monoclinic O6Si2Ti (space group C2), +1% biaxial strain in the (100) plane, other dimensions held by DFT-PBE => hole conductivity effective mass (directional harmonic mean) 2.992 m_e, strain energy 0.542 meV/atom, direction-averaged in-plane stress σ_ip (positive for tension) 0.657 GPa
indium monoselenide (InSe), sheet, +1.5% biaxial strain in its plane by DFT-PBE => calculated band gap E_g 1.12 eV
rock-salt lithium hydride by DFT-r2SCAN => VRH shear modulus G 47.38 GPa, Young's modulus E in the Hill approximation 101.3 GPa, stiffness matrix element C11 90.25 GPa, stiffness matrix element C12 13.56 GPa, stiffness matrix element C44 54.57 GPa [experiment: shear modulus 35.9 GPa (polycrystal, 298 K, 6Li isotope, ultrasound), Young's modulus 76 GPa (polycrystal, 298 K, 7Li isotope, ultrasound), C11 66.33 GPa (single crystal, 298 K, natural Li isotopes, adiabatic), C12 14.9 GPa (298 K, adiabatic, 7Li isotope), C44 46.37 GPa (single crystal, 298 K, 7Li isotope, adiabatic)]
orthorhombic O6PbSnSrTi (space group Pmm2), on the lattice of BaSrTiSnO6 by DFT (LDA) (remark: without LO-TO splitting) => maximum zone-center phonon frequency (no LO-TO splitting) 776 1/cm
rhombohedral intermetallic PbIn (space group R-3m), on the lattice of HgIn by DFT-PBEsol => bulk resistivity × MFP, basal plane 7.176 10⁻¹⁶ Ω m², out-of-plane (c-axis) ρλ product 6.125 10⁻¹⁶ Ω m²
rhombohedral BF2Hg2O3Rb (space group R32) by DFT-PBE => volume per atom 22.2 Å³ per atom
tetragonal lead tetrafluoride (PbF4) (space group I4/mmm), at 4 GPa by PBE+D3(BJ) (remark: doubtful) => minimum first-shell distance around F 1.980 angstrom
cubic intermetallic Cu2NiAl (space group Fm-3m), on the lattice of Cu2NiSn by r2SCAN+rVV10 => calculated band gap E_g 0.00 eV